First-principles data

| compound | space group | case | functional | remark | result |
|---|---|---|---|---|---|
| bare molybdenum (110) substrate | - | band of the skeletal bend at O bonded to Al, C and two Mo (mixed with the rock of CH3 bonded to C; one mode per cell) at the reacting site after the step AlMe2(OiPr) → AlMe(OiPr)* + Me*, in-plane cell area of 1.1 nm² | rev-vdW-DF2 | such values missed their lab check in r2SCAN+rVV10; the product may have lower forms | harmonic vibrational frequency 527 cm^-1 |
| monoclinic ZrO2 | - | N substituting for O complexed with Hf substituting for Zr, charge 0, spin 1/2, on the O site with 3 Zr at a mean 2.09 Å, about C1 symmetry, nucleus: O with 3 Zr at 2.04 to 2.17 Å, 2.79 Å from the atom with the most spin | HSE06 hybrid DFT | this charge is never the stable one | principal component of A(¹⁷O) with the smallest absolute value -5.66 MHz; ¹⁷O HFC principal value Aii (second largest in magnitude) -5.95 MHz; principal component of A(¹⁷O) with the largest absolute value -22.7 MHz; core correction A1c to the ¹⁷O Fermi-contact hyperfine coupling 4.56 MHz |
| diamond cubic Si | Fd-3m | Al on Si's site next to S on Si's site, net spin 0 μB at charge +1 and 1 μB at charge 0 | r2SCAN meta-GGA | such values missed their lab check | reorganization energy in charge state +1, from the optimized geometry of charge state 0 0.18 eV; dimensionless Huang–Rhys coupling constant S for the defect relaxing in charge state +1 from its charge 0 geometry 6.6; effective harmonic phonon energy of the q = +1 potential energy curve in the +1/0 configuration coordinate diagram 27 meV; reorganization energy in charge state 0, from the optimized geometry of charge state +1 0.03 eV; dimensionless Huang–Rhys coupling constant S for the defect relaxing in charge state 0 from its charge +1 geometry 2.4; effective harmonic phonon energy of the q = 0 potential energy curve in the +1/0 configuration coordinate diagram 14 meV |
| the reaction N2O* → N2* + O* on Ir(111) precovered with 1.9 (EtCp) per nm² | - | 1.61 nm² cell | r2SCAN+rVV10//rev-vdW-DF2 | not checked against measurements | reaction energy relative to isolated adsorbed species, without coadsorbate interactions -2.11 eV |
| IrAl | Pm-3m | randomly placed Cl atoms on Ir sites, 11.8 per 100 lattice sites, or 24% of the Ir sites | LDA on PBEsol geometries | the lattice partly rebuilt itself on relaxing; a cell changed shape, which a film might not allow; not fully relaxed | N(EF) 0.25 states/(eV atom) |
| second transition state for Si–O bond cleavage by aqueous F⁻ in the SiO2 cluster model Si(OH)3-OSi(OH)2F | - | 3 further explicit waters, etchant at 1 mol/L, associative path; at this point: Si-O breaks | ωB97M-V/SMD//B3LYP-D4 | - | Wiberg bond order between the central Si and the leaving O 0.19; intrinsic atomic orbital partial charge on the central silicon atom 1.95 e; leaving-oxygen IAO charge -1.07 e |
| polar orthorhombic (Pca21) HfO2 with Y on 6.25% of the cation sites and compensating vacancies on 1.56% of the O sites | - | (001) film at +3% biaxial strain, one quasi-random Hf30Y2O63 cell, uniform polarization reversal with oxygen crossing the cation planes, through Pbcm | r2SCAN+rVV10 | - | VTS per cation 33.67 Å3; computed band gap (at the transition state) 3.4 eV |
| HfSiO4 | I41/amd | F on O's site next to Ti on Hf's site, in its lowest form at each charge | DD-r2SCAN | not checked against measurements | (0/-) acceptor level above the valence band 6.53 eV; dε(0/-1)/dP, referenced to the VBM 42 meV/GPa; pressure dependence of the (0/-1) level depth below EC, d(EC − ET)/dP -17 meV/GPa |
| amorphous In-Ga mixed oxide with a molar In-to-Ga ratio of 1:5 | - | O atom (bonded to 3 Ga; 3.05 Å from the defect) at an O vacancy holding one H (charge -1; as H on metal; the missing O was bonded to 3 Ga; nearest metals Ga at 1.8 Å, Ga at 1.8 Å, Ga at 2.0 Å, Ga at 3.3 Å and Ga at 3.6 Å) | LAK on r2SCAN geometries | such values missed their lab check; a learned potential made the glass; metals trap two of the electrons, and in HSE06 such forms are almost never as stable as charge +1 | ¹⁷O C_Q 6.41 MHz |
| unsupported 6-cation-layer (100) slab cleaved from ferroelectric o-HfO2 (Pca21) | - | polar axis c, 1×2 cell, bare, doped with 1 N for O and 1 F for O per 51 Å² cell, dopants in the second cation layer | r2SCAN+rVV10 | this method missed its lab check; the doped film is only metastable; the doped film is only metastable with the dopants in the middle | segregation energy relative to the middle of the film (negative if favorable) -0.131 eV per N |
| second transition state in the aqueous cleavage of the Si-N bond of Si(OH)3-NHSi(OH)3 (a cluster model of silicon nitride) by HO2⁻ (keeping its O-O bond) | - | 3 further explicit waters, etchant at 1 mol/L, associative path; at this point: H transfer | ωB97M-V/SMD//B3LYP-D4 | - | Wiberg bond order between the central Si and the leaving N 0.49; intrinsic atomic orbital partial charge on the central silicon atom 1.83 e; leaving-nitrogen IAO charge -1.09 e |
| gas-phase conversion of SiH2IOH to SiH2(OH)2 via protonolysis by H2O with release of HI | - | - | CCSD(T)//ωB97X-D3(BJ) | - | heat of reaction ΔH at 298 K -27.3 kJ/mol |
| monoclinic Ga2O3 | - | Sn substituting for Ga complexed with F substituting for O, charge state 0, O site with 3 Ga neighbours at 1.84–1.94 Å and Ga site with 6 O neighbours at 1.94–2.07 Å | r2SCAN meta-GGA | such values missed their lab check | O 1s binding energy shift relative to defect-free bulk in the initial-state approximation (single atom 2.4 Å from the defect centre) 0.05 eV; O 1s binding energy shift relative to defect-free bulk in the initial-state approximation (single atom 2.6 Å from the defect centre) -0.03 eV; oxygen 1s initial-state core-level shift (CLS) in binding energy with respect to the pristine crystal, for the one atom with the lower value among 2 inequivalent types 2.9 Å from the center of the defect -0.22 eV; O 1s BE(defective) − BE(pristine), initial state only, single atom, higher-valued of 2 kinds of site at 2.9 Å from the defect centre 0.05 eV; O 1s EB(defective) − EB(pristine), initial state only, single atom, 3rd highest value of 3 kinds of site at 3.0 Å from the defect centre -0.11 eV; O 1s BE shift vs. defect-free bulk in the initial-state approximation (single atom 3.0 Å from the defect centre, 2nd highest in value of 3 environments at this distance) 0.24 eV |
| amorphous Ga-Zn mixed oxide with a molar Ga-to-Zn ratio of 2:1 | - | O atom (bonded to 2 Ga and 1 Zn; 2.74 Å from the defect) at an O vacancy (charge 0; the missing O was bonded to 3 Ga; nearest metals Ga at 1.4 Å, Ga at 1.6 Å, Ga at 2.0 Å, Zn at 3.4 Å and Ga at 3.5 Å) | r2SCAN meta-GGA | not checked against measurements; a learned potential made the glass; with the core hole its sign may differ | O 1s binding energy shift without final-state effects, relative to the O average in the defect-free film -0.09 eV; O 1s binding energy shift in the initial-state approximation, relative to the same atom without the defect 0.29 eV |
| the reaction WBr5(g) + 5 Zn(C2H5)2(g) → W(s) + 5 Zn(C2H5)Br(g) + 5 C2H4(g) + 5/2 H2(g) | - | - | RPBE//rev-vdW-DF2 | this method missed its lab check, putting depositions too far uphill | electronic reaction energy ΔEr -0.96 eV; ΔrG at 200 °C, pi = 1 bar for every gas -5.91 eV; ΔrG at 300 °C, pi = 1 bar for every gas -6.79 eV; ΔrG at 400 °C, pi = 1 bar for every gas -7.67 eV |
| gas-phase dissociative ionization e⁻ + BMe2(Me-amd) → BMe2⁺ + Me-amd + 2 e⁻ | - | Me-amd: N,N'-dimethylacetamidinato | r2SCAN-D4//ωB97X-D3(BJ) | not checked against measurements | thermochemical onset at 0 K 10.87 eV |